First-principles data

Within r²SCAN, ordered Sr0.25Ca0.75Pd2 (R3m, rhombohedral) is found to have a R(450 nm) of 46 %, a R(550 nm) of 58 %, a R(633 nm) of 63 % and a R(650 nm) of 63 %.